W3Si4 [I4/mmm]
functional: revTPSS
calculated band gap: 0.00 eV

Hf5CuSb3 [P6_3/mcm]
functional: r2SCAN meta-GGA
bulk modulus B: 133 GPa

NbO(AsO4) [Cc]
functional: r2SCAN meta-GGA
magnetic moment: 0.00 μ_B/atom

chalcopyrite BeSnP2
functional: strained cells' stresses (r2SCAN)
longitudinal (P-wave) modulus fed into AMSET: 150 GPa

Li4GaCr3O8 [P2/m]
functional: r2SCAN+U
phonon mean free path at 50% cumulative lattice thermal conductivity at room temperature (BTE, r2SCAN+U): 27.9 nm
Γ_4ph/Γ_total of heat-carrying phonons at room temperature (r2SCAN+U, BTE): 9.6 %

AlICl2 [C2/m], (31-2) surface
functional: r2SCAN+rVV10
E_surf: 0.11 J/m^2

Zn4Se3S [I-42m]
functional: r2SCAN+rVV10
volume: 21.6 A^3/atom

RbMn2Se4 [P2/m]
functional: r2SCAN meta-GGA
modulus of elasticity in shear: 10 GPa
modulus of elasticity in tension: 28 GPa

Co2Si3 [P-4c2]
functional: r2SCAN meta-GGA
mean interband contribution to Im ε between 800 and 2500 nm: 21.8
average C_abs/V of a small sphere in water (λ = 700–1350 nm): 6.5 μm² per μm³
average C_abs/V of a small sphere in water (λ = 400–700 nm): 12.3 μm² per μm³

Ni2InNbO6 [R3]
functional: r2SCAN+U
max. atomic moment: 1.68 μB
magnetization: 0.00 T
magnetic energy difference ΔE = E_other − EFM (lowest-energy other order): -18 meV per magnetic atom

LaMnFeSi2 [I-4m2]
functional: r2SCAN meta-GGA
max. atomic moment: 3.31 μB
magnetization: 0.00 T
absolute value of the spin polarization at EF: 0.00 %
magnetic energy difference ΔE = E_other − EFM (lowest-energy other order): -80 meV per magnetic atom

InGaP2S8 [P222]
functional: r2SCAN+rVV10
ρ: 2.58 g cm⁻³
formation energy ΔEcp relative to the most competing phases: 80 meV per atom
cohesive energy Ec: 3.54 eV/atom